Task: estimate the rev-vdW-DF2 result for the reaction TiCpCl3* + SiH3* → TiCpCl2* + SiH3Cl* on Si-terminated TiSi(210) (axes b < c < a).
Answer: Ti-Cl bond length in the transition state (breaking bond) 3.62 Å, Cl-Si bond length in the transition state (forming bond) 2.77 Å, TS imaginary mode frequency with a frozen slab (absolute value) 86 cm^-1, transition-state net Bader charge of the adsorbate -1.01 e and ΔZPE‡ (forward) 0.00 eV

Task: estimate the rev-vdW-DF2 result for TiHNCl* dissociation to TiHN* + Cl* on the TiN(100) surface exposing both N and Ti.
Answer: Ti-Cl bond length in the transition state (breaking bond) 3.97 Å, TS imaginary mode frequency with a frozen slab (absolute value) 52 cm^-1, transition-state net Bader charge of the adsorbate -0.90 e and ΔZPE‡ (forward) -0.02 eV

Q: What does rev-vdW-DF2 give for the decomposition of the TiCl adsorbate to Ti and Cl adatoms on aluminum-terminated Al3Ti(110)?
A: The Ti-Cl bond length in the transition state (breaking bond) is 3.93 Å, the TS imaginary mode frequency with a frozen slab (absolute value) is 30 cm^-1, the transition-state net Bader charge of the adsorbate is -0.27 e and the ΔZPE‡ (forward) is -0.01 eV.

Task: estimate the rev-vdW-DF2 result for the reaction TiCl4* + AlI2* → AlClI2* + TiCl3* on Al-terminated γ-TiAl(110) (remark: further bonds break past the saddle).
Answer: Ti-Cl bond length in the transition state (breaking bond) 3.90 Å, Cl-Al bond length in the transition state (forming bond) 2.22 Å, TS imaginary mode frequency with a frozen slab (absolute value) 15 cm^-1, transition-state net Bader charge of the adsorbate -2.19 e and ΔZPE‡ (forward) -0.02 eV